When intermetallic Ti₅MoFe₆ in Immm is calculated with SevenNet-l3i5 (machine-learned potential), the shear modulus (Hill average) is 46.79 GPa, the Young's modulus (Hill average) is 129.4 GPa, the Poisson's ratio (Hill average) is 0.383, the longitudinal speed of sound in a polycrystal is 5.860 km/s, the transverse speed of sound in a polycrystal is 2.556 km/s and the elastic Debye temperature is 365.9 K.